Formula & Space group & Case & Theory & Result \\
\hline
stannite Cu2HgSnTe4 & - & +2.4% [001] uniaxial strain & r²SCAN & energy relative to the unstrained cell 1.848 meV/atom; uniaxial stress, positive in tension 0.893 GPa \\
tetragonal LiCu$_{2}$AgZrSe$_{4}$ & P$\bar{4}$2m & [001], [100] shear strain component = +1.5% & PET-MAD-S 1.6 (machine-learned potential) & energy relative to the unstrained cell 0.154 meV/atom; shear stress 0.182 GPa \\
orthorhombic ZrPtSi & Pnma & +2% [001] uniaxial strain & GGA-PBEsol & energy relative to the unstrained cell 5.717 meV/atom; uniaxial stress, positive in tension 5.573 GPa \\
trigonal Mo$_{3}$Co$_{4}$Sn$_{2}$ & P$\bar{3}$m1 & [1$\bar{1}$00], [0001] shear strain component = +1.12% & PET-OMat-S (machine-learned potential) & energy relative to the unstrained cell 0.125 meV/atom; shear stress 0.248 GPa \\
rhombohedral MgCd$_{4}$S$_{4}$Te & R3m & +1.2% [0001] uniaxial strain & MACE-MPA-0 (machine-learned potential) & energy relative to the unstrained cell 0.652 meV/atom; uniaxial stress, positive in tension 0.639 GPa \\
tetragonal Cu$_{2}$CdHfSe$_{4}$ & I$\bar{4}$2m & +0.5% [001] uniaxial strain & r²SCAN & energy relative to the unstrained cell 0.057 meV/atom; uniaxial stress, positive in tension 0.175 GPa \\
orthorhombic Sn$_{3}$Si$_{6}$C & Imm2 & ε$_{biax}$ = -0.5% in the (001) plane & r²SCAN & energy relative to the unstrained cell 0.481 meV/atom; mean in-plane stress, positive in tension -0.735 GPa \\
orthorhombic digallium pentatelluride (Ga$_{2}$Te$_{5}$) & Cmc2$_{1}$ & uniaxial ε_[100] = +1.6%, ε$_{⊥}$ = 0 & r²SCAN+D3(BJ) & energy relative to the unstrained cell 1.623 meV/atom; uniaxial stress, positive in tension 1.074 GPa \\